DFT results

DFT-HSE06 predicts that Al on C's site in SiC in P3m1 (site 1c at 2/3 1/3 0.95) (remark: further charges may be stable) has a (+3/+2) CTL above the VBM of 0.65 eV.
r2SCAN+rVV10 with HSE06 band edges predicts that cubic YP(100) on top of sillenite Bi₁₂GeO₂₀(110) (remark: this method failed a lab check: a barrier's change between two metals on one substrate) has an E_c − E_F at the interface of 0.71 eV.
DFT-HSE06 gives a V_Hg center in ordered Hg₀.₅Cd₀.₅Te in P4̄m2, #115 (remark: further charges may be stable) a (+2/0) CTL above the VBM of 0.00 eV and a (+2/0) CTL below the CBM of 0.72 eV.
r2SCAN and r2SCAN+rVV10 gives Al₂TeS₂ in I4₁md, #109 (remark: signs depend on the cell's orientation) a linear electrooptic coefficient r51 (electronic only) of 0.19 pm/V, a linear electrooptic coefficient r33 (electronic only) of -0.16 pm/V and a linear electrooptic coefficient r13 (electronic only) of 0.18 pm/V.
r2SCAN+U predicts that Na₃Sr₂EuBiAs₂ in Amm2, #38 has a Weiss constant θ of -1.6 K.
DFT-r2SCAN predicts that the 197Au Mössbauer spectrum of silver gold germanide (Ag₃Au₄Ge) in I4/mmm, #139 has a Mössbauer quadrupole splitting of gold of -0.75 mm/s, an electric field gradient V_zz at Au of -6.21 ×10²¹ V/m² and an asymmetry parameter η of the Au EFG tensor of 0.96.
evGW0 predicts that Pb3BiV3O12 in Cc (on the r2SCAN structure) has a computed E_g (direct) of 4.70 eV.
DFT-r2SCAN gives the 197Au Mössbauer spectrum of intermetallic Pd₆AuZn in P4/mmm, #123 a Mössbauer quadrupole splitting of gold of 0.07 mm/s, an electric field gradient V_zz at Au of 0.68 ×10²¹ V/m² and an asymmetry parameter η of the Au EFG tensor of 0.00.
DFT-r2SCAN predicts that Mn₂Os(CN)₆ in P3̄1m, #162 (calculated at 300 K) has a lattice thermal conductivity along the c axis within a single 100 nm grain of 3.1 W/m·K.
DFT-r2SCAN gives CsHg(CO3)2 in C2/c an energy above the convex hull of 59 meV per atom.
r2SCAN+rVV10 with HSE06 band edges predicts that tetragonal Bi₂OS₂(001)/hexagonal WSe₂(0001) has a valence band lineup (Bi₂OS₂ measured from WSe₂) of -0.25 eV and a conduction band lineup (Bi₂OS₂ measured from WSe₂) of -0.99 eV.
DFT-r2SCAN predicts that intermetallic SrRhIrSn₂ in P4/nmm, #129 has an electric field gradient V_zz at Ir of -7.33 ×10²¹ V/m², an asymmetry parameter η of the Ir EFG tensor of 0.00, an Ir quadrupolar coupling constant C_Q (absolute value) of 145 MHz and a frequency of the uppermost Ir NQR line of 72.4 MHz.
DFT-r2SCAN predicts that copper nickel sulfide (CuNi₅S₈) in F4̄3m, #216 has a Weiss constant θ of -198 K, a magnon stiffness of 2810 meV Å² and an exchange stiffness coefficient of 5.9 pJ/m.
DFT-r2SCAN predicts that RbGaCr2O8 in C2/m (at 300 K) has a κ-weighted median phonon lifetime for transport along the most conductive direction of 1.4 ps.
r2SCAN + spin-orbit coupling gives manganese gallium carbide (Mn₆Ga₂C) in P4/mmm, #123 a magnetocrystalline anisotropy K of -1.40 MJ/m³ and a magnetic anisotropy energy (MAE) of -0.17 meV per magnetic atom.
r2SCAN with HSE06 band edges gives La on Ba's site in BaTiO3 in Amm2 (in the growth that favours it most) (remark: further charges may be stable; By its imaginary polar vibration the perfect crystal would distort at 0 K, and these numbers are for the undistorted form) a midgap formation energy of -1.42 eV.
DFT-r2SCAN gives K2MgRuH6 in P-3m1 (at 300 K) a heat-capacity-weighted mean anharmonic linewidth relative to frequency (%) of 2.0.
r2SCAN + spin-orbit coupling predicts that intermetallic Ti₃Mn₂Ga₃ in P6̄2m, #189 has a magnetocrystalline anisotropy K of -0.099 MJ/m³ and a magnetic anisotropy energy (MAE) of -0.038 meV per magnetic atom.
r2SCAN + spin-orbit coupling predicts that n-type carriers in ordered Sr₁.₂₅Ca₀.₇₅Si in Pm, #6 (remark: The undoped crystal's own electrons and holes change the coefficient by 10 μV/K or more up to 10¹⁹ per cm³ at 900 K, and the second set's often at heavier doping and lower temperature too. Those values hang on the gap, and on giving electrons and holes the same relaxation time. r2SCAN usually makes a gap too narrow. HSE06 gives these bands a gap of 0.84 eV) has a largest ratio of power factor to scattering time at 600 K of 18 ×10¹⁰ W/(m K² s) and a largest ratio of power factor to scattering time at 900 K of 31 ×10¹⁰ W/(m K² s).
DFT-r2SCAN predicts that a V_Si[0] center in lanthanum iron silicide (LaFe₉Si₄) in I4/mcm, #140 (in the silicon-rich limit) (remark: ends as Fe on Si's site, 3.9 Å from a vacancy of Fe) has an E_f of 2.40 eV.
DFT-r2SCAN gives the 197Au Mössbauer spectrum of intermetallic HfAuIn in I4/mmm, #139 a Mössbauer quadrupole splitting of gold of -1.63 mm/s, an electric field gradient V_zz at Au of -15.4 ×10²¹ V/m² and an asymmetry parameter η of the Au EFG tensor of 0.00.
DFT-r2SCAN predicts that LaAu2Zn4 in P42/mnm has an Au quadrupolar coupling constant C_Q (absolute value) of 278 MHz and a frequency of the uppermost Au NQR line of 140 MHz.
r2SCAN + spin-orbit coupling gives VCr2Rh9 in P4/mmm a magnetocrystalline anisotropy K of -0.22 MJ/m³ and a magnetic anisotropy energy (MAE) of -0.074 meV per magnetic atom.
r2SCAN + spin-orbit coupling predicts that intermetallic CrZn₈ in I4/mmm, #139 has a chromium orbital moment m_orb for S ∥ c of -0.015 μ_B and an orbital moment per Cr atom (M ∥ a) of -0.018 μ_B.
DFT-r2SCAN predicts that the 197Au Mössbauer spectrum of intermetallic PdPt₄Au₄ in I4/mmm, #139 has a Mössbauer quadrupole splitting of gold of 0.12 mm/s, an electric field gradient V_zz at Au of 1.02 ×10²¹ V/m² and an asymmetry parameter η of the Au EFG tensor of 0.73.
DFT-r2SCAN predicts that chalcopyrite-type NaPN₂ (remark: signs depend on the cell's orientation) has a 63 component of the linear electro-optic tensor r of -0.49 pm/V.
r2SCAN+U predicts that quadruple perovskite CaCu₃Mn₄O₁₂ in Im3̄, #204 (calculated at 300 K) has a phonon frequency below which 50% of the heat is carried of 81 1/cm and a phonon frequency below which 90% of the heat is carried of 237 1/cm.
r2SCAN+U gives MoO(SO4) in P-1 (at 300 K) a median relaxation time of heat-carrying phonons along the lowest-κ direction of 9.0 ps.
r2SCAN+rVV10 gives the hexagonal Hf(0001)/cubic InAs(111)A interface an interfacial dipole energy of 0.18 eV.
DFT-r2SCAN predicts that intermetallic CoRh₆Pt₂ in C2/m, #12 has an electric field gradient V_zz at Co of 2.77 ×10²¹ V/m², a Co quadrupolar coupling constant C_Q (absolute value) of 28.2 MHz, a frequency of the uppermost Co NQR line of 5.92 MHz, an electric field gradient V_zz at Pt of -3.06 ×10²¹ V/m² and an asymmetry parameter η of the Pt EFG tensor of 0.51.
DFT-r2SCAN gives sodium cerium yttrium sulfide (Na₄Ce₃YS₈) in R3̄m, #166 an average Bader charge of Na of 0.87 e, an average Bader charge of Ce of 1.87 e, an average Bader charge of Y of 2.04 e and an average Bader charge of S of -1.39 e.
r2SCAN + spin-orbit coupling predicts that magnesium manganese telluride (Mg₃MnTe₄) in P4̄m2, #115 has a manganese orbital moment m_orb for S ∥ c of 0.025 μ_B and an orbital moment per Mn atom (M ∥ a) of 0.025 μ_B.